1. Li2SiP2 [Fdd2], carriers: both: HSE06 smallest HSE06 direct gap between the top two valence bands near the band edge 0.15 eV
2. CdZn2BeTe4 [P-4m2], carriers: both: HSE06 smallest HSE06 direct gap between the top two valence bands near the band edge 0.10 eV, heavier of the HSE06 electron and hole DOS masses 0.35 m_e
3. Ca2PbS3 [Cmcm], carriers: both: HSE06 smallest HSE06 direct gap between the top two valence bands near the band edge 0.00 eV
4. Ba3MgCd5As6 [I-4m2], carriers: both: HSE06 smallest HSE06 direct gap between the top two valence bands near the band edge 0.60 eV, contrast in directionality between electrons and holes with the HSE06 hybrid functional 100.0, HSE06 max(⟨me*⟩, ⟨mh*⟩) 0.31 m_e
5. MgCd2As2 [P-3m1], carriers: holes: HSE06 smallest HSE06 direct gap between the top two valence bands near the band edge 0.07 eV
6. GeSbTe3 [R-3], carriers: both: HSE06 smallest HSE06 direct gap between the top two valence bands near the band edge 0.71 eV